Y2Ni2Cu (space group #71) by DFT-r2SCAN => interband part of Im ε(ω) at a photon energy of 3 eV 13, interband part of Im ε(ω) at a photon energy of 5 eV 5.6
PbLaO2(NO3) (space group #8) by r²SCAN+rVV10 => effective mass of electrons 3.70 mₑ
ScNiIrGa (space group #119) by DFT-r2SCAN => size of the Ni NMR quadrupolar coupling CQ 5.44 MHz, highest ν_NQR(Ni) 2.72 MHz, Ga-site Vzz 0.57 ×10²¹ V/m², η of the EFG at Ga 0.00, size of the Ga NMR quadrupolar coupling CQ 2.37 MHz, highest ν_NQR(Ga) 1.19 MHz
ZrCu4Zn4 (space group #139) by DFT-r2SCAN => interband part of Im ε(ω) at a photon energy of 0.5 eV 72, interband part of Im ε(ω) at a photon energy of 0.75 eV 37, interband part of Im ε(ω) at a photon energy of 1 eV 25, interband part of Im ε(ω) at a photon energy of 1.25 eV 33, interband part of Im ε(ω) at a photon energy of 1.5 eV 28, interband part of Im ε(ω) at a photon energy of 2 eV 24